DFT results

When O bound to the W vacancy in C1 W2 in P3̄1m is calculated with RPBE on rescaled r2SCAN geometries (remark: not checked against measurements), the common logarithm of the vacancy content per matrix atom that puts half of the O in O–vacancy complexes at 100 °C is -19.7, the common logarithm of the vacancy content per matrix atom that puts half of the O in O–vacancy complexes at 400 °C is -11.0 and the common logarithm of the vacancy content per matrix atom that puts half of the O in O–vacancy complexes at 800 °C is -7.0.